Crystal; Space group; Method; Birefringence at 589 nm (if below the direct band gap); Real part of the refractive index at 589 nm (provided the direct gap exceeds the photon energy)
zircon-type scandium phosphate; I4_1/amd; r²SCAN with independent particles and HSE06's gap, at 589 nm; 0.101; 1.83
ordered Hg0.5Cd0.5BeS2; I-42m; r²SCAN+rVV10 with independent particles and HSE06's gap, at 589 nm; 0.121; 2.55